r2SCAN+SOC predicts that a neutral Si vacancy defect in ThSi2 (P6/mmm) (24-site supercell) has a density of states within about 0.4 eV of the Fermi level of 0.530 states/eV per atom.

DFT (PBEsol) predicts that a neutral C vacancy defect (site 4 of 4) in Nb2MoAlC2 (P3m1) (48-site supercell) has a density of states within about 0.4 eV of the Fermi level of 0.418 states/eV per atom.

hybrid DFT (HSE06) predicts that Ag incorporated on the Cu sublattice in CuAl7 (P4/mmm) (1/8 substitution) has a density of states within about 0.4 eV of the Fermi level of 0.311 states/eV per atom.

r2SCAN+rVV10 predicts that Si incorporated on the Al sublattice (next to 6 Ni and 2 Ru) in RuNi2Al3 (P-3m1) (1/18 substitution) has a density of states within about 0.4 eV of the Fermi level of 0.489 states/eV per atom.

v2-sregTM gives a neutral H interstitial in Ca4HfNb3N8 (R-3m) (32-site supercell) a density of states within about 0.4 eV of the Fermi level of 0.271 states/eV per atom.

DFT (PBEsol) predicts that Sc5Si2Bi (Fmmm) has a density of states within about 0.4 eV of the Fermi level of 1.200 states/eV per atom.

DFT (PBEsol) gives Pb incorporated on the In sublattice in ScIn2Hf4N7 (C2/m) (1/4 substitution) a density of states within about 0.4 eV of the Fermi level of 0.193 states/eV per atom.

hybrid DFT (HSE06) gives a neutral Si vacancy (8-fold site) in BaPd6Si4 (P-6m2) (33-atom cell) a density of states within about 0.4 eV of the Fermi level of 0.308 states/eV per atom.

hybrid DFT (HSE06) predicts that Ag incorporated on the Pd sublattice (next to 8 Pd and 4 Te) in Pd5Au2Te (C2/m) (1/20 substitution) has a density of states within about 0.4 eV of the Fermi level of 0.405 states/eV per atom.

HSEsol predicts that Hf3CP (Cmcm) has a density of states within about 0.4 eV of the Fermi level of 0.295 states/eV per atom.

WC predicts that ScTiNi4Ga2 (P-6m2) has a density of states within about 0.4 eV of the Fermi level of 0.690 states/eV per atom.

vdW-DF3-opt2 gives a neutral C-on-B antisite in CaPt2B2C (I4/mmm) (30-atom cell) a density of states within about 0.4 eV of the Fermi level of 0.188 states/eV per atom.